DFT results

GAM gives Y substituting for Zr in PbZrO3 in Imma (1 in 6) (remark: doubtful: it includes the strain energy of another functional's geometry) a ΔE_sub of 1.93 eV.
HSE06 predicts that the Sb_Ir defect in tetragonal Ca₂IrCuN in P4/mmm (1/6 substitution) has a ΔE_sub of 1.64 eV.